Computed values

As impurity in strained Si(001) under Al (ε = −4%, Δμ_Al = −0.33 eV) was studied in r2SCAN meta-GGA, where its surface formation energy equals 1.34 J/m^2, its surface-clearing potential equals -0.526 eV, its separation from the nearest phase boundary equals 0.20 eV and its energy of the segregated relative to the unsegregated state equals -1.53 eV.